Computed values

According to r²SCAN, wide sample 7 of the Si/amorphous Ti0.50Si0.50 junction with Si replaced by P at site 23 of the film (coordination shell of 7 Ti and 2 Si) has a volume increase due to the dopant of 0.153 Å^3, a post-dopant-removal residual energy of 0.00092 eV and a magnitude of the residual volume change after removing the dopant of 0.15 Å^3.
According to r²SCAN, the Si0.5Ge0.5/amorphous Ti0.33(Si,Ge)0.67 interface (sample 4) with Al in place of Si at site 1 of layer 5 (neighboring atoms: 1 Ge and 3 Si) has a volume increase due to the dopant of 3.31 Å^3, a post-dopant-removal residual energy of 0.00037 eV and a magnitude of the residual volume change after removing the dopant of 0.17 Å^3.